DFT results

Crystal	Symmetry	Theory	Result
TlAg3MnSe4	P-43m, #215	r2SCAN+rVV10	band center ε_3d − EF of occupied Mn states -2.79 eV; n(Se 4p) per atom summed over filled states 4.7; band center ε_4p − EF of occupied Se states -2.86 eV
BaHfZnAs3	P21/m	r2SCAN+rVV10	band center ε_4s − EF of occupied As states -10.18 eV; n(As 4p) per atom summed over filled states 4.2; band center ε_4p − EF of occupied As states -2.02 eV